| Formula | Space group | Case | Functional | Root-mean-square displacement of Ca along one axis at 0 K by r2SCAN [Å] | Root-mean-square displacement of Ca along one axis at 298 K by r2SCAN [Å] |
|---|---|---|---|---|---|
| rhombohedral Ca4 Mn1 O6 | R$\bar{3}$c, rhombohedral | element: Ca | harmonic phonons (r2SCAN, with PBE+U's Born charges) | 0.0462 | 0.077 |